Calculated properties

[r2SCAN+rVV10] cubic gold (111)/indium monoselenide (0001) (P63/mmc) junction (remark: this method failed a lab check: work of separation): interfacial work of separation = 0.56 J m⁻²
[HSE06 + spin-orbit coupling] silicon/GeSn (Sn content 9.375%), strained to Si0.5Ge0.5 (001): conduction band step from Si to Ge0.90625Sn0.09375 = 0.590 eV, valence band step from Ge0.90625Sn0.09375 to Si = -0.997 eV, calculated bandgap of Si = 0.793 eV, calculated bandgap of Ge0.90625Sn0.09375 = 0.385 eV
[r2SCAN meta-GGA] TiSi(111) film on Si(001) substrate, Ni on the Ti site at the interface, areal density 1.12 × 10¹⁴ cm⁻² (remark: another sort of site lies lower; an idealized interface; this method failed its lab check): n-type Schottky barrier height = 0.39 eV, hole barrier height = 0.39 eV
[r2SCAN+rVV10 with HSE06 band edges] cubic LaPb3 (100)/tetragonal Zr3GeO8 (001) contact (remark: this method failed a lab check: a barrier's change between two metals on one substrate): n-type Schottky barrier height = 2.20 eV, p-type Schottky barrier height = 3.51 eV